First-principles data

When the Hf-Ta-Ir compound Hf3Ta3Ir10 (P2/m, #10) is calculated with hybrid DFT (HSE06) (remark: doubtful: it includes the strain energy of another functional's geometry), the energy of mixing from Hf3Ir5 and Ta3Ir5 in the Pbam structure is 0.845 meV/atom.